With revPBE, we obtain for InGaPAs (R3m) a formation energy of -0.31 eV atom⁻¹.
With DFT (PBE), we obtain for Tm2Ni3Si4 (Cmce) a formation energy of -0.73 eV atom⁻¹.
With DFT-LDA, we obtain for Mn6ZnGeC2 (P4/mmm) a formation energy of -0.08 eV atom⁻¹.
Calculations on Mg2PCl (P-6m2) with PET-OMat-S (machine-learned potential) yield a formation energy of -1.00 eV atom⁻¹.